Crystal  System  Theory  Remark  Lowest resonance frequency in phonon scattering from the phase shifts, including broad resonances [THz]
diamond (C)  substitutional oxygen impurity, charge +1, 1 unpaired electron  PBEsol (partly with r2SCAN force constants) + T-matrix  not checked against measurements; leaves out scattering by the defect's spin or reorientation; from a small supercell, whose images affect the defect strongly  14